Computed values

Crystal  Symmetry  Case  Functional  Remark  Result  experiment
Ag<sub>3</sub>RbBr<sub>6</sub>  P1  neutral Br vacancy (site 1 of 6), 30-atom cell, from the pure elements  LDA  doubtful: it includes the strain energy of another functional's geometry  E<sub>form</sub> 1.62 eV  -
Mg<sub>3</sub>SSe<sub>2</sub> (010) surface  Cc  12.4 Å film  LDA  -  calculated bandgap 2.61 eV  -
MnO2  I4/m  -  HSE06  not the ground state  a-axis length 9.690 Å; cell length c 2.846 Å; calculated density 4.322 g/cm^3; mean NN distance 1.877 Å; minimum nearest-neighbour distance 1.871 Å  a = 9.784 Å (α), density = 4.21 g/cm³ (α)
W<sub>4</sub>Ta<sub>5</sub> (110) surface  I4/mmm  6.8 Å film  r2SCAN  -  mean NN distance 2.741 Å; film thickness measured between the outermost atomic centers 4.497 Å; minimum nearest-neighbour distance 2.734 Å  -
GaNi<sub>9</sub>Sr<sub>2</sub>  Cmmm  Cd atom occupying a Ga lattice site, 1 in 4  PBEsol  -  ΔE<sub>sub</sub> 1.24 eV  -
Y6Sb5Se  C2/m  (010) surface, 6.4 Å film  HSE03  -  density of states within about 0.2 eV of the Fermi energy 0.494 states/eV per atom  -
sodium manganese tin bromide Na2MnSnBr6  R3, no. 146  neutral sodium antisite on the tin site (Na(Sn)), 40-atom cell  PBEsol  -  total spin moment m<sub>s</sub> of the cell 19 Bohr magnetons; highest spin moment of any atom 4.323 Bohr magnetons  -
Ba<sub>2</sub>OHI (100) surface  C2/m  12.2 Å film  HSE06  -  ionization potential (IP) 5.33 eV  -
NaRbO  P4/nmm  neutral Rb vacancy, 24-atom cell, from the pure elements  PBEsol+D3(BJ)  doubtful: it includes the strain energy of another functional's geometry  E<sub>form</sub> 2.54 eV  -
Hf5In  P-62m  (10-10) surface, 9.4 Å film  HSE06  -  work function 3.09 eV  -
In<sub>4</sub>CuCa  P2<sub>1</sub>/m  neutral In-on-Cu antisite defect, 24-atom cell, from the pure elements  SevenNet-0 (machine-learned potential)  -  E<sub>form</sub> 0.51 eV  -
Ga<sub>2</sub>V<sub>6</sub>C (101) surface  I4/mmm  8.8 Å film  PBEsol  -  E<sub>surf</sub> 2.47 J/m2  -
Au<sub>3</sub>Yb<sub>7</sub>  P6<sub>3</sub>mc  neutral Yb self-interstitial, 40-atom cell, Au-rich  PBEsol  -  E<sub>form</sub> 2.52 eV  -
MnMg<sub>4</sub>STe<sub>4</sub> (100) surface  I-4  19.7 Å film  HISS  -  ionization potential (IP) 5.94 eV  -
Pb7SnS6Se2  P-1  neutral O interstitial, 32-atom cell, from the pure elements  HSE06  -  E<sub>form</sub> -0.15 eV  -
Co2ZnSi  P4/mmm  -  PBEsol  without LO-TO splitting  top zone-centre optical mode 397 cm⁻¹  -
Co<sub>4</sub>Ca<sub>2</sub>Ge<sub>3</sub>P  P4mm  neutral Ge-on-P antisite defect, 40-atom cell  vdW-DF-C09  -  density of states within about 0.4 eV of the Fermi energy 0.631 states/eV per atom; spin polarisation in the vicinity of the Fermi level 2.20 %; total spin moment m<sub>s</sub> of the cell 0.836 Bohr magnetons; highest spin moment of any atom 0.108 Bohr magnetons  -
3R-CuLaO<sub>2</sub>  -  Cd atom occupying a Cu lattice site, 25% Cd  optB88-vdW  -  total spin moment m<sub>s</sub> of the cell 0.960 Bohr magnetons; highest spin moment of any atom 0.168 Bohr magnetons  -
Sn<sub>6</sub>SiO<sub>8</sub>  F-43m  Re atom occupying a Sn lattice site, 8.33% Re  r2SCAN  -  a-axis length 10.26 Å; mean distance between the dopant and its 2 nearest neighbours 1.913 Å; per-atom volume change ΔV/V<sub>0</sub> -2.903 %  -
Ag2Cu  P-3m1  Li substituting for Ag (site 1 of 3), 1 in 24  HSE06  -  density of states within about 0.4 eV of the Fermi energy 0.232 states/eV per atom  -
Ge<sub>2</sub>Sb<sub>4</sub>STe<sub>7</sub>  Cm  neutral Te vacancy (site 3 of 7), 42-atom cell, from the pure elements  r2SCAN+rVV10  doubtful: it includes the strain energy of another functional's geometry  E<sub>form</sub> 1.28 eV  -
Mo<sub>3</sub>S<sub>3</sub>I  R-3  Br atom occupying an I lattice site, 1 in 4  HSE06  doubtful: the cell isn't fully relaxed  density of states within about 0.4 eV of the Fermi energy 0.366 states/eV per atom  -
Ni<sub>6</sub>TaCa  P4/mmm  -  r2SCAN  -  mean atomic volume 12.8 A^3/atom  -
Ga<sub>2</sub>Cu<sub>2</sub>ScMg (11-20) surface  P-3m1  8.5 Å film  PBEsol  -  work function 4.20 eV  -